DFT results

With DFT-HSE06, we obtain for Zn4SSe2Te (space group R3m, no. 160) a DOS within ~0.2 eV of E_F of 0.128 states/eV per atom.
With DFT-r2SCAN, we obtain for ReVB2 (space group Amm2, no. 38) a DOS within ~0.2 eV of E_F of 0.464 states/eV per atom and a Fermi velocity averaged over the Fermi surface of 4.992 10⁵ m/s.
With DFT (LDA), we obtain for Cu5Ge (space group R32, no. 155) (+1.6% biaxial strain in the (0001) plane) a DOS within ~0.2 eV of E_F of 0.289 states/eV per atom, an energy relative to the unstrained structure of 5.376 meV per atom and a mean in-plane stress σ_∥ (positive = tensile) of 4.200 GPa.
With DFT-HSE06, we obtain for MgPtZn (space group Pm) a DOS within ~0.2 eV of E_F of 0.251 states/eV per atom.
Calculations on Al2Ni3In (space group R-3m, no. 166) with DFT (LDA) yield a DOS within ~0.2 eV of E_F of 0.484 states/eV per atom.
With DFT-r2SCAN, we obtain for PtRuCuAl (space group P42/mmc) a DOS within ~0.2 eV of E_F of 0.576 states/eV per atom, a spin polarization near E_F of -37.63 % and a largest on-site spin moment of 0.743 μ_B.
With HISS, we obtain for ZnSm2Y (space group P4mm, no. 99) (on the lattice of MgSm2Y) a DOS within ~0.2 eV of E_F of 0.705 states/eV per atom, a spin polarization near E_F of 7.82 % and a largest on-site spin moment of 6.365 μ_B.
Calculations on AlGeS2 (space group R-3m, no. 166) (on the lattice of AlSnS2) with optB88-vdW (remark: doubtful: the average over energy may be far from the value at the Fermi level itself, and can even change the other way) yield a DOS within ~0.2 eV of E_F of 0.390 states/eV per atom.
Calculations on MgRhCuZn (space group Pmmm, no. 47) with optB86b-vdW yield a DOS within ~0.2 eV of E_F of 0.278 states/eV per atom and a Fermi velocity averaged over the Fermi surface of 6.622 10⁵ m/s.
With r2SCAN+D3(BJ)-ATM, we obtain for TaAu5 (space group C2/m) (-1.5% biaxial strain in the (001) plane) a DOS within ~0.2 eV of E_F of 0.415 states/eV per atom and a mean in-plane stress σ_∥ (positive = tensile) of -2.472 GPa.
With DFT-PBEsol, we obtain for 2H-elemental silver (+1% biaxial strain in the (11-20) plane) a DOS within ~0.2 eV of E_F of 0.282 states/eV per atom, a Fermi velocity averaged over the Fermi surface of 13.38 10⁵ m/s, an energy relative to the unstrained structure of 1.868 meV per atom and a mean in-plane stress σ_∥ (positive = tensile) of 1.921 GPa.
Calculations on WRhNi4 (space group F-43m, no. 216) with r2SCAN+rVV10 yield a DOS within ~0.2 eV of E_F of 0.997 states/eV per atom.
With DFT-r2SCAN, we obtain for RbAgSeTe2 (space group C2/c, no. 15) a DOS within ~0.2 eV of E_F of 0.142 states/eV per atom.
With DFT-r2SCAN, we obtain for Ta4W5 (space group P-3m1, no. 164) a DOS within ~0.2 eV of E_F of 0.642 states/eV per atom.
With LDA+U+SOC, we obtain for PbCrF6 (space group R-3, no. 148) (on the lattice of PbMoF6) a DOS within ~0.2 eV of E_F of 0.657 states/eV per atom, a largest on-site spin moment of 2.122 μ_B and a maximum absolute local orbital moment of 0.024 μ_B.
Calculations on TiNb3 (space group Immm, no. 71) with r2SCAN+rVV10 yield a DOS within ~0.2 eV of E_F of 1.440 states/eV per atom and a Fermi velocity averaged over the Fermi surface of 3.653 10⁵ m/s.
Calculations on Nb2Ru2CN3 (space group P2/m, no. 10) with DFT-HSE06 yield a DOS within ~0.2 eV of E_F of 0.293 states/eV per atom.
With DFT-PBEsol, we obtain for GeSi8C (space group R3m, no. 160) a DOS within ~0.2 eV of E_F of 0.087 states/eV per atom.
Calculations on Mo3In (space group P4/mmm) with SOGGA yield a DOS within ~0.2 eV of E_F of 0.672 states/eV per atom, a Fermi velocity averaged over the Fermi surface of 3.239 10⁵ m/s, a G_Hill of 81.00 GPa, an E_Hill of 213.1 GPa, a single-crystal elastic constant C11 of 274.3 GPa and a single-crystal elastic constant C12 of 171.4 GPa.
Calculations on MnFe7N2 (space group I4/mmm) with MS0 (remark: not the ground state) yield a DOS within ~0.2 eV of E_F of 0.523 states/eV per atom, a spin polarization near E_F of -52.61 % and a largest on-site spin moment of 3.218 μ_B.
With optB88-vdW, we obtain for MgZrZn (space group P4/nmm, no. 129) a DOS within ~0.2 eV of E_F of 0.585 states/eV per atom.
Calculations on ZrAl2Si (space group I-4m2, no. 119) with TPSS yield a DOS within ~0.2 eV of E_F of 0.232 states/eV per atom and a Fermi velocity averaged over the Fermi surface of 4.088 10⁵ m/s.
Calculations on HfZr3Cu2 (space group P4mm) with DFT-r2SCAN yield a DOS within ~0.2 eV of E_F of 0.536 states/eV per atom, a free-carrier plasma energy averaged over all directions of 3.480 eV, a bare in-plane plasma frequency ω_p,ab of 3.734 eV, a ħω_p,c of 2.908 eV, an orientation-averaged ρλ product of 18.57 10⁻¹⁶ Ω m² and a bulk resistivity × MFP, basal plane of 15.51 10⁻¹⁶ Ω m².
With LAK, we obtain for rock-salt TaC (space group Fm-3m) (-1.5% uniaxial strain along [111]) a DOS within ~0.2 eV of E_F of 0.295 states/eV per atom, a Fermi velocity averaged over the Fermi surface of 10.15 10⁵ m/s, an energy relative to the unstrained structure of 3.560 meV per atom and a tension-positive uniaxial stress of -6.768 GPa.